formula  space group  system  functional  remark  result
H-terminated Ge(100)-(2×1) (one H per dimer atom)  -  O atom (in HO3; bonded to 2 O) of reacted O3 (turned into HO3 (with H from the slab, on Ge)), surface coverage 0.78 nm⁻²  r2SCAN on r2SCAN+rVV10 geometries  other products may be lower; less sure, as electrons probably drifted into a level that the hole pulls down  O Bader charge (core-hole state, incl. hole charge) 0.01 e; extra electrons in the adsorbate's Bader volumes with the core hole relative to the ground state (overestimate of charge transfer) 0.46
amorphous In-Ga mixed oxide with a molar In-to-Ga ratio of 2:1  -  O atom (bonded to 3 In and 1 Ga; 3.70 Å from the defect) at an O vacancy holding two H (charge +2; as one H on metal and a hydroxyl; the missing O was bonded to 1 In and 2 Ga; nearest metals Ga at 2.0 Å, Ga at 2.1 Å, In at 2.4 Å, In at 3.0 Å and Ga at 3.7 Å)  r²SCAN  such values missed their lab check; a learned potential made the glass  ¹⁷O QCC (C_Q) 1.89 MHz; asymmetry parameter η of the electric field gradient tensor 0.86
zinc-blende AlP  F-43m  Cu on Al's site  r²SCAN  -  QTAIM charge of the Cu atom with the defect in the -2 charge state 0.28 e
vacant oxygen site near the boundary between (11-20)-oriented ZnO and its amorphous Al2O3 overlayer  -  5.5 Å into the ZnO from interface 1, total charge 0, reaction: the O vacancy + H2 → 2 H on its cations  HISS  one path at one site in one model; not checked against measurements  forward barrier height 0.54 eV; back-reaction barrier, Eb,rev 1.86 eV; total-energy change from initial to final state -1.32 eV
missing O atom near the interface of SiO2 on a relaxed Si0.25Ge0.75(001) substrate  -  z = 0.3 Å into a-SiO2 (z = 0 at interface 1), bonding neighbors: 2 Si  TASK  one site in one model; shallow levels aren't counted  q (E_VBM ≤ EF ≤ E_CBM, Si0.25Ge0.75) 0.00 e
solid Cr(C13H16)(CO)3 (C13H16 has SMILES C1=CC(Cc2ccccc2)CCC1)  -  P21/c phase, molecular solid, 4 formula units in each primitive cell  r2SCAN+rVV10//rev-vdW-DF2  the same calculation in rev-vdW-DF2 missed its lab check on differences between like compounds  sublimation energy at 0 K without ZPE 144.6 kJ/mol; sublimation enthalpy at 298 K, estimated as the static lattice energy magnitude minus 2RT 139.6 kJ/mol
Hf0.25Zr0.75O2:Y (Pca2₁, 6.25% cation-site substitution, 1.56% of O sites vacant for charge balance)  -  0 GPa, one Zr23Hf7Y2O63 quasirandom supercell, spatially uniform +P to −P switching, tetragonal pathway  PBEsol  the same calculation in r2SCAN+rVV10 missed its lab check; real films switch at far lower fields  forward intrinsic coercive field (maximum-slope estimate from the switching path) 8.6 MV/cm; intrinsic switching field from the maximum slope of the energy path, backward 6.9 MV/cm
rutile GeO2  -  N_O-Al_Ge, charge +1, spin 1/2, about C1 symmetry, nucleus: Ge with 5 O at 1.84 to 1.92 Å and 1 N at 1.94 Å, 1.94 Å from the atom with the most spin  HSE06  this charge is never the stable one; the isotropic part lacks core polarization  isotropic hyperfine coupling A_iso of the ⁷³Ge nucleus 13.9 MHz; ⁷³Ge dipolar hyperfine constant T (A∥ = a_iso + 2T) 0.39 MHz
*SiH3N(CH3)2 decomposition to *N(CH3)2 + *SiH3 over the Si-terminated (111) facet of CoSi2 already covered by 9.0 Cl adatoms per nm²  -  in-plane cell area 1.12 nm²  RPBE//rev-vdW-DF2  the surface itself rearranges; the layer rearranges into a higher form than its reference, and a lower one may exist; may include a further rebuilding of the surface; a lower path may have been missed; no saddle, and the path may rise further  peak energy of the proposed reaction pathway with respect to the gaseous reactant 3.16 eV
reaction Co(Me-amd)2* → Co(CH3NC(CH3)NCH2)(Me-amd)* + H* on Co/Si-terminated CoSi(100) precovered with 14.1 Si per nm²  -  1.56 nm² cell, Me-amd: N,N'-dimethylacetamidinate  harmonic transition-state theory on r2SCAN+rVV10//rev-vdW-DF2  the same calculation in rev-vdW-DF2 missed its lab check on clean surfaces' barriers; the surface itself rearranges; the slab's lower magnetic state isn't used; may be too fast, as any rise to the separated fragments isn't counted; may be bound too weakly, as this method favours another spin  log10 of the rate constant of the forward reaction in s⁻¹ at 200 °C -0.9; log10 of the rate constant of the forward reaction in s⁻¹ at 300 °C 1.5; log10 of the rate constant of the forward reaction in s⁻¹ at 400 °C 3.2; log10 of the reaction probability per incident gas molecule at 300 °C 0.0
an O vacancy in amorphous In-Nb oxide (In:Nb = 5:1)  -  -  HSE06  a learned potential made the glass; not checked against measurements  site-to-site spread (SD) of the lowest single-jump vacancy barrier, q = +2 0.29 eV
4H-SiC  -  Mg_Si-B_Si, both on k sites of Si, spin moment 2 μB in charge state -1 and 1 μB in charge state -2  DD-r2SCAN + one-dimensional multiphonon theory with HSE06 coupling  the spin is unsure; from an extrapolated curve; other routes probably dominate; such values missed their lab check badly, and real capture can be far faster  σp(T = 300 K) for direct multiphonon capture of a hole at a defect of charge -2 3e-16 cm²
InGaZnO4 in the amorphous state  -  In atom (bonded to 5 O; 3.78 Å from the defect) at an O vacancy with one H 2.6 Å away (charge -1; as H on metal; the missing O was bonded to 1 In, 1 Ga and 1 Zn; the metals nearest to the vacant site are In at 1.5 Å, Ga at 1.6 Å, Ga at 2.6 Å, Ga at 3.5 Å and Ga at 3.6 Å)  HSE06 on r2SCAN geometries  such values missed their lab check, which had only other elements; a learned potential made the glass; the structure isn't a minimum in HSE06; metals trap two of the electrons, and in HSE06 such forms are almost never as stable as charge +1  ¹¹⁵In quadrupolar coupling constant C_Q 263 MHz
beta-Si3N4  -  V_N-O_N, at N sites with 3 Si neighbors (average 1.73 Å) and 3 Si neighbors (average 1.74 Å), spin moment 0 μB in the +2 charge state and 1 μB in the +1 charge state, with the +1 charge state in a metastable structure  HSE06  one charge is never the lowest (negative U); the pair isn't bound at some charges; such values missed their lab check  luminescence band width at 0 K for capture of an electron by the defect with charge +2 0.55 eV; emission linewidth at 0 K for hole capture by the +1 charge state 0.55 eV
dissociation of adsorbed H2 into 2 H adatoms on Ir(211) at an acetylacetonate coverage of 2.2 nm⁻²  -  1.82 nm² cell, acac: acetylacetonate  r2SCAN+rVV10//rev-vdW-DF2  the same calculation in rev-vdW-DF2 missed its lab check on clean surfaces' barriers; the saddle is mainly another motion than the bond's breaking  reverse activation barrier from the separately adsorbed products 1.27 eV; apparent activation barrier, referenced to the gas-phase reactant 0.02 eV
H2O on Cl/Mo(110) at an Cl precoverage of 5.3 atoms/nm²  -  in-plane cell area 1.12 nm²  optB88-vdW//rev-vdW-DF2  the same calculation in rev-vdW-DF2 missed its lab check on clean surfaces  energy of adsorption (negative = exothermic) -0.65 eV; change in E_ads with respect to the pristine surface (positive = less strongly bound) 0.04 eV